{"formula": "chalcopyrite CuBTe₂", "xc": "DFT-PBEsol", "remark": "doubtful", "electron effective mass [m₀]": 0.42}
{"formula": "K4CdAs2", "sg": "R-3m", "case": "at 2 GPa", "xc": "LAK", "electron effective mass [m₀]": 0.27}